Simulation summary

Compound; System; Method; Remark; Result
SiO2 α-quartz (0001) with 9.7 geminal Si–OH per nm², following replacement of 6.3 OH per nm² with Cl; one impact of a neutral 25 eV Ar atom, θ = 0°, aim point 0.1 Å from the topmost Si atom, impact parameters 1.97 Å to Cl at 2.7 Å above the top and 1.32 Å to H at 1.7 Å above the top, T = 0 K, depth positive below the host's topmost atom and negative above; r2SCAN molecular dynamics; one trajectory, not a mean; "instantaneous penetration depth of the projectile at 1.2 fs -5.85 Å; instantaneous penetration depth of the projectile at 7.1 fs -5.20 Å; instantaneous penetration depth of the projectile at 13 fs -4.55 Å; instantaneous penetration depth of the projectile at 19 fs -3.91 Å; instantaneous penetration depth of the projectile at 25.1 fs -3.28 Å; instantaneous penetration depth of the projectile at 31.4 fs -2.65 Å"
partially F-substituted H–Si(111), one H per top Si atom before 7.8 H→F exchanges per nm²; one impact of a neutral 25 eV Ar atom, incident at 0° to the surface normal, trajectory 1.72 Å from F (height 1.6 Å above the top) and 1.72 Å from a top-level Si, 0 K slab, snapshot at peak projectile force; r2SCAN molecular dynamics; "the slab is thin for this impact; one trajectory, not a mean"; instantaneous penetration depth of the projectile from the topmost host atom (negative above it) -0.63 Å
F- and NH-containing amorphous Si3N4 after atomic rearrangement; one impact of a neutral 5 eV H atom, normal incidence, aimed 0.1 Å from the highest Si atom, on a line passing 0.69 Å from an F 0.6 Å above the top and 0.10 Å from an Si 0.8 Å below the top, slab at 0 K, depths below the host's highest atom, negative above it; r2SCAN molecular dynamics; "one trajectory, not a mean; a learned potential made the glass"; "instantaneous penetration depth of the projectile at 14.6 fs -0.55 Å; instantaneous penetration depth of the projectile at 16.9 fs -0.48 Å; instantaneous penetration depth of the projectile at 24.1 fs -0.52 Å; instantaneous penetration depth of the projectile at 26.4 fs -0.61 Å; instantaneous penetration depth of the projectile at 36.7 fs -1.33 Å; instantaneous penetration depth of the projectile at 44.1 fs -1.92 Å"
TiN(100) surface without adsorbates; one impact of a neutral 5 eV O atom, along the surface normal, projectile path 1.08 Å from N at the top and 1.12 Å from Ti 0.2 Å down from the top, 0 K slab, depths from the highest atom of the host, negative above it; r2SCAN molecular dynamics; one trajectory, not a mean; "instantaneous penetration depth of the projectile at 44.6 fs -1.25 Å; instantaneous penetration depth of the projectile at 54.7 fs -1.63 Å; instantaneous penetration depth of the projectile at 81 fs -1.94 Å; instantaneous penetration depth of the projectile at 175.3 fs -2.61 Å; instantaneous penetration depth of the projectile at 263.5 fs -1.97 Å; instantaneous penetration depth of the projectile at 306 fs -1.80 Å"
MgO(100) surface without adsorbates; one impact of a neutral 15 eV Ar atom, normal incidence, aimed 0.1 Å from the highest atom (O), path passing 0.09 Å from O at the top and 0.10 Å from Mg 2.1 Å below the top, slab at 0 K, depth below the host's highest atom (negative above); r2SCAN molecular dynamics; one trajectory, not a mean; "instantaneous penetration depth of the projectile at 1.3 fs -3.54 Å; instantaneous penetration depth of the projectile at 8.9 fs -2.89 Å; instantaneous penetration depth of the projectile at 16.7 fs -2.24 Å; instantaneous penetration depth of the projectile at 25.2 fs -1.61 Å; instantaneous penetration depth of the projectile at 27.3 fs -1.48 Å; instantaneous penetration depth of the projectile at 52.2 fs -1.05 Å"